DFT results

Within DFT-HSE06, Ti$_{i}$ in diamond cubic Si (charge +1, spin 3/2, about Td symmetry, nucleus: Si with 4 Si at 2.35 to 2.36 Å, 5.95 Å from the atom with the most spin, mean of 12 alike) (remark: the isotropic part lacks core polarization) is found to have a principal ²⁹Si hyperfine value (smallest in size) of -2.17 MHz, a principal ²⁹Si hyperfine value (middle in size) of -2.18 MHz and a principal ²⁹Si hyperfine value (largest in size) of -2.70 MHz.